1. clean Ir(111), surface Ir atom (bonded to 9 Ir, and to C and Al of the adsorbate; 0.2 Å above the adsorbate-free surface's top heavy atom) beside intact adsorbed AlMe2(OiPr), surface concentration Γ = 0.98 nm⁻²: r2SCAN ΔSCF on r2SCAN+rVV10 geometries (remark: its lab check passed, but had no case like this; partly dissociated, with a bond stretched by over 18%) Ir 4f7/2 core-level binding energy relative to EF (calibrated against one experimental peak) 60.55 eV, ΔBE(Ir 4f7/2) vs. the substrate peak -0.26 eV, initial-state Ir 4f7/2 chemical shift referenced to the substrate signal -0.45 eV, screening component of the substrate-referenced iridium 4f7/2 binding-energy shift 0.19 eV